Simulation summary

formula  symmetry  system  theory  remark  surface energy [J/m²]
La2PtSe(10-10) slab  R-3m  12.0-Å-thick slab  PBEsol  -  1.15
Al3Cu2Ni(110) slab  P4/mmm  10.4-Å-thick slab  PBEsol  -  1.30
ordered Mg0.2Hg0.8Te(010) slab  R3m  9.2-Å-thick slab  r²SCAN+D4  doubtful: it includes the strain energy of another functional's geometry  0.26
Cs2PbZn2S4  C2/m  (010) surface, 6.1 Å film  PBEsol  -  0.43
AgAu3Zn4(11-20) slab  R-3m  6.6-Å-thick slab  r2SCAN  -  0.89
C3HfNbV(11-20) slab  P3m1  7.8-Å-thick slab  PBEsol  -  3.44
scheelite-type GeO4U(001) slab  -  11.0-Å-thick slab  MS-B86bl  doubtful: it includes the strain energy of another functional's geometry  0.61
I2RbTl(11-20) slab  R3m  7.4-Å-thick slab  r2SCAN  -  0.17
Co4Pd3(110) slab  Immm  10.5-Å-thick slab  PBEsol  -  1.90
MgN4Zr3(100) slab  I4/mmm  11.3-Å-thick slab  r²SCAN+D3(BJ)  -  1.89
Au2Ga5(001) slab  C2/c  7.4-Å-thick slab  PBEsol+D3(BJ)  doubtful: it includes the strain energy of another functional's geometry  1.19
Ge2YZn2(001) slab  Cmcm  7.9-Å-thick slab  rev-vdW-DF2  doubtful: it includes the strain energy of another functional's geometry  1.16
Co2Fe(101) slab  I4/mcm  8.6-Å-thick slab  r²SCAN+rVV10  doubtful: it includes the strain energy of another functional's geometry  1.53
Cu3Au-type MnNi3(311) slab  -  5.3-Å-thick slab  PBEsol  -  2.84
AlCu2(001) slab  I4_1/amd  16.7-Å-thick slab  HISS  doubtful: it includes the strain energy of another functional's geometry  1.53
L12 Pt3Sn(311) slab  -  4.8-Å-thick slab  HSE06  doubtful: it includes the strain energy of another functional's geometry  1.61